DFT results

crystal, system, method, remark, result
bare (111)-oriented copper surface, "C atom (in CH3Zn; bonded to 3 H and Zn) of reacted ZnMe2 (split into CH3Zn (on Cu) and CH3 (on Cu)), coverage 1.14 per nm²", PBEsol ΔSCF on r2SCAN+rVV10 geometries, "its lab check passed, but had no case like this; other products may be lower; the hole is probably overscreened in this small cell", "C 1s BE (vs. E_F, one-point calibration to experiment) 283.23 eV"
am-SiO2 with a surface OH concentration of 4.1 per nm², "C atom (in C2H5S; bonded to 2 H, C and S) of the adsorbed product of the step OH* + EtSH → SEt* + H2O, coverage 0.69 per nm²", HSE06 ΔSCF on r2SCAN+rVV10 geometries, "its lab check passed, but had no case like this; one small patch, and a learned potential made the glass; the surface is metastable, as it has a lower form; the product may have lower forms", C 1s core-electron binding energy (CEBE) from the adsorbate-free substrate's vacuum level on a scale anchored to one measured line 291.22 eV
bare (0001)-oriented cobalt surface, "C atom (bonded to H, C and N, and to Co of the surface; one of 2 alike) of intact adsorbed pyrrole, coverage 1.19 per nm²", r2SCAN ΔSCF on r2SCAN+rVV10 geometries, "its lab check passed, but had no case like this", "C 1s BE (vs. E_F, one-point calibration to experiment) 285.28 eV"
"Ru(0001), with a quarter layer of O in hcp hollows (2×2)", "C atom (bonded to O and W; one of 3 alike) of intact adsorbed W(CO)6, coverage 0.99 per nm²", r2SCAN ΔSCF on r2SCAN+rVV10 geometries, "its lab check passed, but had no case like this; at best metastable, as a reacted form is lower", "C 1s BE (vs. E_F, one-point calibration to experiment) 286.14 eV"
hydroxylated (-111) surface of monoclinic HfO2 with 2.3 terminal and 2.3 bridging OH groups per nm², "C atom (bonded to 3 H and Al) of intact adsorbed AlMe3, coverage 0.76 per nm²", PBEsol ΔSCF on r2SCAN+rVV10 geometries, "its lab check passed, but had no case like this", C 1s core-electron binding energy (CEBE) from the adsorbate-free substrate's vacuum level on a scale anchored to one measured line 287.84 eV
gaseous ethylene glycol, "C atom (bonded to 2 H, O and C; one of 2 alike), isolated molecule", PBEsol ΔSCF on r2SCAN+rVV10 geometries, -, C 1s XPS binding energy on the vacuum scale with single-line experimental calibration 292.32 eV; C 1s BE shift from C with 4 bonded H neighbors in CH4 vapor 1.48 eV
adsorbate-free (111) surface of CoSi2 with Si/Co/Si as its top three atomic layers, "C atom (bonded to 3 H and C; C-C 1.52 Å) of intact adsorbed acetylacetone (enol), coverage 0.91 per nm²", PBEsol ΔSCF on r2SCAN+rVV10 geometries, "its lab check passed, but had no case like this", "C 1s BE (vs. E_F, one-point calibration to experiment) 284.32 eV"
"Mo(110), with half a layer of O in threefold hollows (2×1)", "C atom (in C6H15O3Si; bonded to 2 H, O and C; one of 3 alike) of reacted Si(OEt)4 (split into C6H15O3Si (on Mo and O) and C2H5O (on Mo)), coverage 0.89 per nm²", RPBE ΔSCF on r2SCAN+rVV10 geometries, "its lab check passed, but had no case like this; other products may be lower; the hole is probably overscreened in this small cell", "C 1s BE (vs. E_F, one-point calibration to experiment) 286.74 eV"
"Si0.5Ge0.5(100) slab with one Si-bound OH and one Ge-bound H per dimer, alternating between the two sides of the row", "C atom (in C5H8O2; bonded to 3 H and C; one of 2 alike) of reacted acetylacetone (enol) (inserted into a surface Ge-Si bond), coverage 0.82 per nm²", PBEsol ΔSCF on r2SCAN+rVV10 geometries, one random arrangement of the alloy; other products may be lower, C 1s core-electron binding energy (CEBE) from the adsorbate-free substrate's vacuum level on a scale anchored to one measured line 288.85 eV
clean TiN(100) surface, "C atom (bonded to 2 H, C and S) of intact adsorbed EtSH, coverage 0.86 per nm²", r2SCAN ΔSCF on r2SCAN+rVV10 geometries, "its lab check passed, but had no case like this; the hole is probably overscreened in this small cell", "C 1s BE (vs. E_F, one-point calibration to experiment) 286.56 eV"
β-Si3N4(0001) slab terminated by 6.0 NH2 and 6.0 NH per square nanometer of surface, "C atom (in C6O6W; bonded to O and W, and to N of the surface) of reacted W(CO)6 (turned into C6H2NO6W (with NH2 from the slab, on Si)), coverage 0.67 per nm²", PBEsol ΔSCF on r2SCAN+rVV10 geometries, "its lab check passed, but had no case like this; other products may be lower; less sure, as electrons probably drifted into a level that the hole pulls down", C 1s core-electron binding energy (CEBE) from the adsorbate-free substrate's vacuum level on a scale anchored to one measured line 290.82 eV
bare (0001) surface of α-Al2O3, "C atom (in C2H5; bonded to 3 H and C) of reacted ZnEt2 (split into C2H5Zn (on O) and C2H5 (on Al)), coverage 0.73 per nm²", r2SCAN ΔSCF on r2SCAN+rVV10 geometries, "its lab check passed, but had no case like this; other products may be lower", C 1s core-electron binding energy (CEBE) from the adsorbate-free substrate's vacuum level on a scale anchored to one measured line 288.95 eV
"gaseous (1,5-cyclooctadiene)dimethylplatinum (PtMe2(cod))", "C atom (bonded to 2 H and 2 C; one of 4 alike), isolated molecule", PBEsol ΔSCF on r2SCAN+rVV10 geometries, "its lab check passed, but lacked some of these elements", C 1s XPS binding energy on the vacuum scale with single-line experimental calibration 290.67 eV; C 1s BE shift from C with 4 bonded H neighbors in CH4 vapor -0.17 eV
silicon (100) surface in the 2×1 reconstruction with one hydrogen atom bonded to each dimer atom, "C atom (in C5H3F6O2; bonded to H, O and 2 C) of reacted hexafluoroacetylacetone (enol) (turned into C5H3F6O2 (with H from the slab, on Si)), coverage 0.85 per nm²", r2SCAN ΔSCF on r2SCAN+rVV10 geometries, "its lab check passed, but had no case like this; other products may be lower", C 1s core-electron binding energy (CEBE) from the adsorbate-free substrate's vacuum level on a scale anchored to one measured line 291.99 eV
hydroxylated monoclinic ZrO2 (-111) facet with 4.5 μ-OH groups per nm², "C atom (bonded to 3 H and Si; one of 3 alike) of intact adsorbed SiMe3Cl, coverage 0.75 per nm²", PBEsol ΔSCF on r2SCAN+rVV10 geometries, "its lab check passed, but had no case like this; at best metastable, as a reacted form is lower", C 1s core-electron binding energy (CEBE) from the adsorbate-free substrate's vacuum level on a scale anchored to one measured line 289.84 eV
gaseous (cyclopentadienyl)tris(dimethylamido)hafnium (HfCp(NMe2)3), "C atom (bonded to H, 2 C and Hf; one of 5 alike), isolated molecule", r2SCAN ΔSCF on r2SCAN+rVV10 geometries, "its lab check passed, but lacked some of these elements", "C 1s XPS binding energy on the vacuum scale with single-line experimental calibration 289.94 eV; C 1s BE shift from C with 4 bonded H neighbors in CH4 vapor -0.90 eV; C 1s XPS shift due to initial-state effects, relative to C with 4 bonded H neighbors in CH4 vapor 0.76 eV; final-state effect on the C 1s core-electron binding energy shift from C bonded to 4 H in gaseous CH4 -1.66 eV"
bare (111)-oriented iridium surface, "C atom (in CH3; bonded to 3 H, and to Ir of the surface) of reacted ZnMe2 (split into CH3Zn (on Ir) and CH3 (on Ir)), coverage 0.98 per nm²", RPBE ΔSCF on r2SCAN+rVV10 geometries, "its lab check passed, but had no case like this; other products may be lower", "C 1s BE (vs. E_F, one-point calibration to experiment) 282.69 eV"
bare (111)-oriented aluminum surface, "C atom (in CF; bonded to F, and to 3 Al of the surface) of reacted CF2 (split into CF (on Al) and F (on Al)), coverage 0.91 per nm²", PBEsol ΔSCF on r2SCAN+rVV10 geometries, "its lab check passed, but had no case like this; other products may be lower", "C 1s BE (vs. E_F, one-point calibration to experiment) 283.92 eV"
gaseous tert-butanol (tBuOH), "C atom (bonded to 3 H and C; one of 3 alike), isolated molecule", r2SCAN ΔSCF on r2SCAN+rVV10 geometries, -, "C 1s XPS binding energy on the vacuum scale with single-line experimental calibration 290.52 eV; C 1s BE shift from C with 4 bonded H neighbors in CH4 vapor -0.32 eV; C 1s XPS shift due to initial-state effects, relative to C with 4 bonded H neighbors in CH4 vapor 0.29 eV; final-state effect on the C 1s core-electron binding energy shift from C bonded to 4 H in gaseous CH4 -0.61 eV"
gaseous methoxytrimethylsilane (SiMe3(OMe)), "C atom (bonded to 3 H and Si; one of 3 alike), isolated molecule", HSE06 ΔSCF on r2SCAN+rVV10 geometries, -, C 1s XPS binding energy on the vacuum scale with single-line experimental calibration 289.85 eV; C 1s BE shift from C with 4 bonded H neighbors in CH4 vapor -0.99 eV
bare RuAl(110), "C atom (bonded to H and 2 C, and to 2 Ru of the surface; one of 2 alike) of intact adsorbed MgCp2, coverage 1.00 per nm²", RPBE ΔSCF on r2SCAN+rVV10 geometries, "its lab check passed, but had no case like this; partly dissociated, with a bond stretched by over 18%; at best metastable, as a reacted form is lower", "C 1s BE (vs. E_F, one-point calibration to experiment) 284.65 eV"
clean amorphous InGaZnO4 surface, "C atom (in C5H5Mg; bonded to H and 2 C, and to Zn of the surface) of reacted MgCp2 (split into C5H5Mg (on O and Zn) and C5H5 (on In)), coverage 0.86 per nm²", r2SCAN ΔSCF on r2SCAN+rVV10 geometries, "its lab check passed, but had no case like this; one small patch, and a learned potential made the glass; other products may be lower", C 1s core-electron binding energy (CEBE) from the adsorbate-free substrate's vacuum level on a scale anchored to one measured line 289.96 eV
gaseous 1-isopropylcyclopentadiene (iPrCpH), "C atom (bonded to H and 2 C; C-C 1.35 to 1.46 Å; the higher in binding energy of 2 such), isolated molecule", PBEsol ΔSCF on r2SCAN+rVV10 geometries, -, C 1s XPS binding energy on the vacuum scale with single-line experimental calibration 290.13 eV; C 1s BE shift from C with 4 bonded H neighbors in CH4 vapor -0.71 eV
bare (111)-oriented rhodium surface, "C atom (bonded to 2 H and 2 C) of intact adsorbed EtCOOH, coverage 1.01 per nm²", RPBE ΔSCF on r2SCAN+rVV10 geometries, "its lab check passed, but had no case like this; the hole is probably overscreened in this small cell; a charge-transfer final state, so the main line may lie higher", "C 1s BE (vs. E_F, one-point calibration to experiment) 285.87 eV"